Computed values

Task: estimate the PBEsol on r2SCAN geometries result for W_i in amorphous Ru50Ti50 (relaxed from the largest voids, site-averaged) (remark: not checked against measurements; a learned potential made the glass).
Answer: solution energy (against bulk W) 0.90 eV and solution energy at the easiest hop's saddle (against bulk W) 1.99 eV

Q: What does DD-r2SCAN give for a F–F defect pair (F_C–F_i) in 4H-SiC (C_k site, net magnetic moment 0 μB when the charge is +2 and 1 μB when it is +1) (remark: from an extrapolated curve; such barriers missed their lab check, and real ones can be far lower)?
A: The classical capture barrier from the configuration-coordinate curves (electron capture at charge +2) is 1.19 eV.

Q: What does HSE give for a Ge–vacancy defect pair (Ge_Zr–V_O) in monoclinic ZrO2 (space group P21/c, monoclinic) (charge -1, spin 1/2, on the O site with 3 Zr at a mean 2.09 Å, about C1 symmetry, nucleus: Ge with 2 O at 1.88 to 1.93 Å, part of the defect and with the most spin) (remark: the isotropic part lacks core polarization)?
A: The isotropic ⁷³Ge hyperfine coupling a is -254 MHz and the axial ⁷³Ge hyperfine coupling b (A∥ = a + 2b) is -23.3 MHz.

Q: What does r2SCAN+rVV10//rev-vdW-DF2 give for the reaction CH3OH* → CH2OH* + H* on Mo(110) precovered with 10.7 O per nm² (1.12 nm² cell) (remark: not checked against measurements; the layer rearranges into a lower form than its reference; the layer has a lower arrangement that the search missed)?
A: The reaction energy (each species adsorbed separately) is 0.12 eV.

Task: estimate the RPBE on r2SCAN geometries result for B on Ta's site in amorphous Ta40W35Si25 (mean over sites) (remark: not checked against measurements; a learned potential made the glass; only 1 site gave a value; sites were chosen for an easy hop of the host's atom).
Answer: barrier to hop into a neighbouring Ta vacancy 0.63 eV

Task: estimate the r2SCAN with semicore states result for a Ga atom (bonded to 4 O at 1.82 to 1.89 Å) (the higher in coupling of 2 such) in In-Ga-Zn oxide (amorphous, 3:2:1 metal atomic ratio) (quenched sample no. 7, free of defects) (remark: such values missed their lab check; a learned potential made the glass).
Answer: quadrupole coupling C_Q of ⁷¹Ga 20.5 MHz

Q: What does RPBE//rev-vdW-DF2 give for the elementary step SiH3Cl* → SiH2Cl* + H* on RuSi(110) (CsCl structure, Ru/Si termination) precovered with 14.4 Si nm⁻² (simulation cell of 0.97 nm² in the surface plane) (remark: it binds differently on the clean surface)?
A: The energy of the transition state less that on the clean surface, both relative to the gas is 1.62 eV.

Task: estimate the HSE06 at r2SCAN's lattice result for a Ge–O defect pair (Ge_Y–O_i) in C-type Y2O3 (C1 geometry, q = +2).
Answer: bond length O-O (at the defect) 1.432 Å